O9Sc2Se3 (P6_3/m) / hybrid DFT (HSE06) / calculated direct band gap 5.84 eV / bandgap calculated with spin–orbit coupling (SOC) 5.71 eV
Ba2Sr(BO3)2 (C2/m) / hybrid DFT (HSE06) / calculated direct band gap 5.33 eV